DFT results

When antiperovskite Mg$_{3}$NBi (P = 5 GPa) is calculated with HSE06, the calculated bandgap energy is 1.44 eV.

We ran r²SCAN on HfTiAl$_{6}$ (P$\bar{6}$m2, no. 187) and found that its calculated bandgap energy is 0.00 eV.

When RbPtF6 (R-3m) is calculated with PBEsol, the calculated bandgap energy is 0.00 eV.

When CaFe2Si2 (I4/mmm) (-1% uniaxial strain along [100]) is calculated with HSE12, the calculated bandgap energy is 0.00 eV.

We ran WC on Hf$_{3}$BN$_{2}$ (Immm, no. 71) ((001) biaxial strain, ε = -0.75%) and found that its calculated bandgap energy is 0.00 eV.

We ran LAK on CdHOBr (P6$_{3}$mc, no. 186) and found that its calculated bandgap energy is 2.24 eV.

When Fr2RbH3 (I4/mmm) (-3% biaxial strain in the (100) plane, other dimensions held) is calculated with HSE06, the calculated bandgap energy is 2.99 eV.

We ran mTASK on Sn$_{2}$SeTe (R$\bar{3}$m, no. 166) and found that its calculated bandgap energy is 0.26 eV.